Calculated properties

HSE06 gives Fe on Ga's site next to Mg on Ga's site in beta-Ga2O3 (C2/m) (charge 0, spin 2, on the Ga site with 6 O at a mean 2.00 Å and the Ga site with 6 O at a mean 2.00 Å, about C1 symmetry) a total net spin on iron atoms of 3.63 electrons, a total net spin on gallium atoms of 0.04 electrons, a total net spin on magnesium atoms of 0.00 electrons and a total net spin on oxygen atoms of 0.33 electrons.